r2SCAN+rVV10 run on SiO2(101) (α-cristobalite, 4.9 single silanols/nm²), band of the Si-O stretch of OH bonded to Hf and Si (mixed with the motion of the slab's own bonds; one mode per cell) at the reacting site after the step Hf-O-H* + SiCl4 → Hf-O-SiCl3* + HCl (earlier: HfCl4 binds at O-H and loses Cl as HCl, then H2O replaces the grafted group's Cl with OH, releasing HCl (three times)), 1.6 nm² cell (remark: the product may have lower forms) finished: mean length of the stretching bonds = 1.672 Å, Cartesian force constant between the bond's two atoms (along the bond) = 19.5 eV/Å², share of the named motion in the band = 65 %